Simulation summary

| Crystal | Symmetry | Case | Method | Result | measured |
|---|---|---|---|---|---|
| Co3NiGeSi3 | R3 | - | HSE06 hybrid DFT | V/N 10.9 Å^3/atom | - |
| monoclinic AsCl<sub>2</sub>F | Cm | pressure: 4.5 GPa | DD-RSH-CAM | theoretical smallest direct gap 5.124 eV | - |
| NaLi$_3$Sr$_2$S$_4$ | Cm | on the lattice of NaLi3Sr2Se4 | HSE06+BSE | n$_{BSE}$(589 nm) 2.280 | - |
| AuAlS$_2$ | P6$_3$/mmc | - | PET-OMat-S (machine-learned potential) | elastic stiffness constant C$_{44}$ 1.80 GPa; polycrystalline Poisson's ratio ν (Hill average) 0.392 | - |
| CdBeZn2O4 | I-42m | - | SevenNet-l3i5 (machine-learned potential) | wavenumber of the lowest-lying optical phonon at the Brillouin zone centre (negative if imaginary) 118.9 cm⁻¹ | - |
| Sr2MnZnO2Se2 | Cm | on the lattice of Sr2MnZnO2S2 | r2SCAN+rVV10 | net spin moment 0.00 μ_B/atom | - |
| Sr3Sc2O6 | I4/mmm | - | r2SCAN meta-GGA | V/N 15.0 Å^3/atom | - |
| HfAu$_4$ | I4/m | - | HSE06 hybrid DFT | density of states within about 0.2 eV of the Fermi energy 0.178 states/eV per atom | - |
| Ag2LiGaF6 | Fm-3m | on the lattice of K2LiGaF6 | HSE06 hybrid DFT | theoretical electronic band gap 4.21 eV | - |
| Mg$_2$CdHgZnS$_5$ | Cm | - | DFT-LDA | V/N 22.4 Å^3/atom | - |
| Sc$_2$Se$_3$ | R-3c | - | r2SCAN meta-GGA | theoretical electronic band gap 1.45 eV | Sc2Se3 (Fddd): band gap 2.13 eV |
| Pd$_2$AgZn | Fm-3m | at 4 GPa | PET-OMAD-S (machine-learned potential) | wavenumber of the lowest-lying optical phonon at the Brillouin zone centre (negative if imaginary) 154.6 cm⁻¹ | - |
| TiTaGe$_2$ | Pmmm | - | HISS | theoretical electronic band gap 0.00 eV | - |
| BaLa$_2$O$_4$ | Cmcm | - | HSE06 hybrid DFT | cell length a 3.623 Å; b 12.00 Å; c-axis lattice parameter 11.79 Å; ρ$_{calc}$ 6.209 g cm⁻³; average nearest-neighbour interatomic distance 2.435 Å | - |
| hexagonal NbB$_2$ | - | - | DFT (PBEsol) | density of states within about 0.4 eV of the Fermi energy 0.339 states/eV per atom; orientationally averaged unscreened plasma frequency 8.497 eV; bare in-plane plasma frequency ω$_p$,ab 8.356 eV; intraband plasma frequency ω$_p$ (E ∥ c) 8.772 eV; (ρλ)_avg over directions 6.070 10⁻¹⁶ Ω m²; ρ$_{0λ}$ within the basal plane 6.197 10⁻¹⁶ Ω m² | - |
| BaScZn4 | Pmmm | - | HSE06 hybrid DFT | theoretical electronic band gap 0.00 eV | - |